Calculated properties

Compound & Symmetry & Case & Theory & DOS near E$_{F}$ (about ±0.2 eV) [states/eV per atom] & Strain energy [meV/atom] & Uniaxial stress (tension positive) [GPa] \\
\hline
Hf2MnRh & P4/mmm & +1.6% uniaxial strain along [110], other dimensions held & DFT (r2SCAN) & 0.270 & 3.699 & 4.528 \\